Calculated properties

When SrCa2Zn4 (Immm) is calculated with DFT (r2SCAN), the V/N is 25.8 Å³/atom.
When In3Pd4SbSr2 (P-4m2) is calculated with DFT (r2SCAN), the ε′(633 nm) is -13 and the ε_2 at 633 nm is 10.
When GePd6Sr2 (Fm-3m) is calculated with DFT (r2SCAN), the EFG tensor eigenvalue V_zz for Sr is 0.00 ×10²¹ V/m², the EFG tensor eigenvalue V_zz for Pd is -4.76 ×10²¹ V/m², the asymmetry parameter of the electric field gradient at Pd is 0.00, the absolute value of eQV_zz/h at the palladium nucleus is 76.0 MHz, the highest Pd NQR frequency is 22.8 MHz and the EFG tensor eigenvalue V_zz for Ge is 0.00 ×10²¹ V/m².
We ran r²SCAN + SOC on LiAlOS (Pmc21) and found that its spin splitting ΔE_VB is 0.00 meV and its conduction-band spin splitting is 0.00 meV.
When CuGaAl4 (C2/m) is calculated with DFT (r2SCAN), the E_f is 0.01 eV per atom.
We ran r²SCAN+U on Al4Ca3CoO10 (Pca21) and found that its average electron effective mass is 0.73 mₑ.
When As4FeSi4 (P1) is calculated with DFT (r2SCAN), the V/N is 17.9 Å³/atom.
We ran DFT (r2SCAN) on TiNi9Ge2 (P4/mmm) and found that its avg. Bader charge (Ti) is 1.46 e, its avg. Bader charge (Ni) is -0.21 e and its avg. Bader charge (Ge) is 0.21 e.
When Th3Bi2N2 (C2/m) is calculated with r²SCAN+rVV10, the EFG tensor eigenvalue V_zz for Bi is 31.6 ×10²¹ V/m², the asymmetry parameter of the electric field gradient at Bi is 0.02, the absolute value of eQV_zz/h at the bismuth nucleus is 322 MHz, the highest Bi NQR frequency is 53.7 MHz, the EFG tensor eigenvalue V_zz for N is -0.85 ×10²¹ V/m² and the asymmetry parameter of the electric field gradient at N is 0.10.
We ran r²SCAN + SOC on AlBaF6Na (Pna21) and found that its spin splitting ΔE_VB is 0.00 meV and its conduction-band spin splitting is 0.00 meV.
We ran r²SCAN+rVV10 shifted to the HSE06 gap on S3Sb2 (P-1) and found that its 589 nm refractive index for polarization 47° off the c-axis is 2.91, its refractive index at 589 nm for light polarized at 46° to a is 2.94 and its 589 nm refractive index for polarization 45° off the c-axis is 2.99.
When As2NiV (Pnma) is calculated with DFT (r2SCAN), the interband ε_2 averaged over 800–2500 nm is 33.
We ran DFT (r2SCAN) on CuMo5Nb6 (Immm) and found that its Nb 4d partial density of states at the Fermi level per eV per Nb atom is 0.62, its Mo 4d partial density of states at the Fermi level per eV per Mo atom is 0.56 and its Cu 3d partial density of states at the Fermi level per eV per Cu atom is 0.30.
We ran DFT (r2SCAN) on MgZn6Zr2 (P6/mmm) (remark: metallic, and in good metals electrons carry most of the heat) and found that its bulk/shear modulus ratio is 1.56, its longitudinal speed of sound is 5.23 km s⁻¹, its shear sound velocity is 3.07 km s⁻¹, its average sound speed v_avg is 3.40 km s⁻¹, its Debye characteristic temperature is 395 K and its minimum lattice thermal conductivity κ_min is 0.96 W/(m·K).
We ran DFT (r2SCAN) on MgRu6Zr5 (Immm) and found that its V/N is 16.9 Å³/atom.
We ran DFT (r2SCAN) on Co3PtSc4 (Pmmm) and found that its interband part of Im ε(ω) at a photon energy of 3 eV is 16 and its interband part of Im ε(ω) at a photon energy of 5 eV is 9.5.